Task: estimate the r²SCAN + T-matrix and Boltzmann transport result for La substituting for C in 4H-SiC (4H, La displaced from the h C lattice site, +2 charge state, 1 unpaired electron, no free-carrier scattering, defect density 1×10²⁰ /cm³, 300 K, relaxation time approximation) (remark: this method missed its lab check on dopants that give free carriers; the defect's scattering is probably a little low; leaves out scattering by the defect's spin or reorientation).
Answer: phonon frequency at 50% cumulative lattice thermal conductivity 2.4 THz and phonon MFP at 50% thermal conductivity accumulation 390 nm